First-principles data

[r2SCAN shifted to the HSE06 gap] lanthanum titanium oxide (La4Ti3O12) [#148]: refractive index perpendicular to the c axis at 589 nm = 2.34, index of refraction along c at a wavelength of 589 nm = 2.22
[r2SCAN+rVV10] barium lanthanum telluride (BaLaTe2) [#194]: N(E_F) = 0.54 per eV per atom
[r2SCAN+U] cesium rubidium plutonium bromide (CsRb2PuBr6) [#14]: net spin moment = 0.50 μ_B/atom
[r²SCAN] terbium nickel phosphide (TbNi2P2) [#139]: mean Bader atomic volume of terbium = 15.1 Å^3, mean Bader atomic volume of nickel = 11.3 Å^3, mean Bader atomic volume of phosphorus = 16.0 Å^3